formula  theory  remark  result
reaction cyclo[CH(SiCl)CHCHCHCH]* → cyclo[CH(Si)CHCHCHCH]* + Cl* on Si-terminated TiSi(210) (axes b < c < a)  harmonic transition-state theory on rev-vdW-DF2  this method missed its lab check on barriers  lg(k_fwd/s⁻¹) at 200 °C 10.0; lg(k_fwd/s⁻¹) at 300 °C 10.6; lg(k_fwd/s⁻¹) at 400 °C 10.9; log10 of the site-normalized backward rate constant in s⁻¹ at unit coverages, 300 °C 11.7
splitting of surface-bound SiHF2 into surface-bound SiHF and one fluorine adatom on the molybdenum/silicon-terminated (110) face of tetragonal MoSi2  harmonic transition-state theory on optB88-vdW//rev-vdW-DF2  the same calculation in rev-vdW-DF2 missed its lab check on barriers  lg(k_fwd/s⁻¹) at 200 °C 6.7; lg(k_fwd/s⁻¹) at 300 °C 7.8; lg(k_fwd/s⁻¹) at 400 °C 8.6; log10 of the site-normalized backward rate constant in s⁻¹ at unit coverages, 300 °C 10.5
the reaction Al(CH3CH(CH2)CH3)F* → Al(CH3CH(CH2)CH3)* + F* on Al-terminated γ-TiAl(110)  harmonic transition-state theory on r2SCAN+rVV10//rev-vdW-DF2  the same calculation in rev-vdW-DF2 missed its lab check on barriers; the slab's lower magnetic state isn't used  lg(k_fwd/s⁻¹) at 200 °C 7.5; lg(k_fwd/s⁻¹) at 300 °C 8.5; lg(k_fwd/s⁻¹) at 400 °C 9.1; log10 of the site-normalized backward rate constant in s⁻¹ at unit coverages, 300 °C 11.4
SiH4* + Br* → SiH3* + HBr* on Si-terminated Mo3Si(110)  harmonic transition-state theory on rev-vdW-DF2  this method missed its lab check on barriers  log10 of the forward rate constant in s⁻¹ at 200 °C, per site at unit coverages -1.3; log10 of the forward rate constant in s⁻¹ at 300 °C, per site at unit coverages 1.2; log10 of the forward rate constant in s⁻¹ at 400 °C, per site at unit coverages 3.0; log10 of the site-normalized backward rate constant in s⁻¹ at unit coverages, 300 °C 9.6